Simulation summary

At the r²SCAN+rVV10 level, C9H6N12S4Zn4 in R3m shows a Vzz at the H nucleus of 2.82 ×10²¹ V/m², an asymmetry parameter η of the H EFG tensor of 0.10, a magnitude of the H quadrupole coupling constant of 0.195 MHz and a highest ν_NQR(H) of 0.151 MHz.

At the r2SCAN meta-GGA level, Hf3TaC2As2 in P3m1 shows a Hf 5d PDOS at EF (states/eV/Hf atom) of 0.54, a Ta 5d PDOS at EF (states/eV/Ta atom) of 0.80, a C 2p PDOS at EF (states/eV/C atom) of 0.082, an As 4s PDOS at EF (states/eV/As atom) of 0.014 and an As 4p PDOS at EF (states/eV/As atom) of 0.21.

According to r2SCAN meta-GGA, cubic MoBe22 in Fd-3m, #227 has a CIE L* of 81, a CIELAB red-green coordinate a* of -2, a colour coordinate b* of 8 and a C* (CIELAB color) of 8.

According to r2SCAN meta-GGA, hexagonal La6FeIn2 in P-62m, #189 has a number of 5s electrons per indium atom in filled states of 1.2, a barycentre of the filled part of the In 5s band referenced to the Fermi energy of -5.14 eV, a number of 5p electrons per indium atom in filled states of 2.2 and a barycentre of the filled part of the In 5p band referenced to the Fermi energy of -1.03 eV.

According to r²SCAN+U shifted to the HSE06 gap, triclinic K2Mn3O7 in P-1, #2 has a refractive index at 589 nm in a direction 28° from the a axis of 2.01, a principal refractive index at 589 nm (axis inclined 5° to c) of 2.29 and a refractive index at 589 nm for light polarized at 64° to b of 2.30.

According to r2SCAN meta-GGA, rhombohedral Ti3N2 in R-3c, #167 has an average Bader charge of Ti of 1.29 e and an average Bader charge of N of -1.93 e.

According to HSE06 hybrid DFT, RbTl2VCl5 in Immm has a calculated bandgap of 3.48 eV.

At the HSE06 hybrid DFT level, monoclinic SrAl2As2 in P2/m, #10 shows a calculated bandgap of 1.03 eV.

According to r2SCAN meta-GGA, monoclinic La2SiBC in P21/m, #11 has an absorptive part ε2 of the interband dielectric function averaged from 800 to 2500 nm of 19.

At the r²SCAN+rVV10 level, monoclinic KMgAlSb2 in C2/m, #12 shows an electron m* (∥ b) of 0.11 mₑ, a conduction-band effective mass at 14° from the a axis of 1.4 mₑ and an effective mass of electrons at an angle of 14° to the normal of the ab plane of 3.8 mₑ.

At the r2SCAN meta-GGA level, rhombohedral Pt2Ge3 in R-3c, #167 shows an average volume per atom of 18.8 Å³/atom.

At the HSE06 hybrid DFT level, Ca4AuBi in P21/m shows a calculated energy gap including spin-orbit interaction of 0.00 eV.

At the r²SCAN+rVV10 level, trigonal Ca3Cu2Zn2Bi4 in P-3m1, #164 shows a minimum copper–bismuth bond distance d_min of 2.63 Å, a minimum zinc–bismuth bond distance d_min of 2.77 Å and a minimum calcium–bismuth bond distance d_min of 3.23 Å.

According to r2SCAN meta-GGA, orthorhombic Co3Ni3Rh2 in Pmmn, #59 has a magnetization of 1.27 T and a spin polarization of the density of states at the Fermi level of -61 %.

At the r2SCAN meta-GGA level, tetragonal LaPd2Sn2 in I4/mmm, #139 shows a bare conduction-electron plasma energy Ep of 5.13 eV, a lowest bare plasma energy over all polarisations of 4.65 eV, a lowest plasmon energy ħω_pl of 12.38 eV, a negative of the ratio of the real to the imaginary part of the permittivity at 633 nm of 0.12, an absorptance averaged over the solar spectrum in the opaque limit of 45 % and a luminous transmittance T_lum for a 10 nm thin film of 45 %.

At the r²SCAN+rVV10 level, orthorhombic Rb2PtBr3Cl in Amm2, #38 shows an energy separation between the two highest valence bands of 0.04 eV.